Computed values

[PBEsol+DMFT at 600 K with a fixed double counting, paramagnetic] Ni2TiS4 in C2/m, double counting: fixed, kelvin: 600: DMFT-calculated electronic gap of the paramagnet = 0.0 eV, DFT+DMFT mass enhancement factor = 1.7, γ_DMFT per f.u. = 20.8 mJ/(mol K²), largest long-lived local moment along one axis in paramagnetic DMFT = 0.4 Bohr magnetons, maximum instantaneous local moment along a single axis (DMFT) = 1.51 Bohr magnetons